Calculated properties

| Formula | Symmetry | Functional | Remark | Energy of formation [eV/atom] |
|---|---|---|---|---|
| ordered CeTe₀.₅S₀.₅ | P4/mmm | DFT (PBEsol) | - | -1.53 |
| IrCo3 | R-3m | DFT (r2SCAN) | doubtful: it includes the strain energy of another functional's geometry | 0.05 |